With r2SCAN on HSE06 geometries, we obtain for a defect pair of the O vacancy and the O vacancy (V$_\text{O}$–V$_\text{O}$) in A-type La$_2$O$_3$ (charge -2, spin 1, on the O site with 6 La at a mean 2.73 Å and the O site with 4 La at a mean 2.39 Å, about Cs symmetry, nucleus: La with 6 O at 2.35 to 2.77 Å, 3.74 Å from the atom with the most spin) (remark: hardly checked against measurements for such a metal; the orbital term is left out, and may be large; the isotropic part lacks core polarization) a ¹³⁹La isotropic hyperfine coupling constant of 68.7 MHz and an anisotropic ¹³⁹La hyperfine coupling constant b (A∥ = a + 2b) of 8.25 MHz.
With HSE06, we obtain for a La dopant on a Zr site (La$_\text{Zr}$) in baddeleyite (ZrO$_2$) (charge +2, spin 3/2, about C1 symmetry, nucleus: La with 7 O at 2.35 to 2.42 Å, part of the defect, 4.33 Å from the atom with the most spin) (remark: a lower, rearranged state exists; the isotropic part lacks core polarization) a ¹³⁹La isotropic hyperfine coupling constant of 64.3 MHz and an anisotropic ¹³⁹La hyperfine coupling constant b (A∥ = a + 2b) of -9.31 MHz.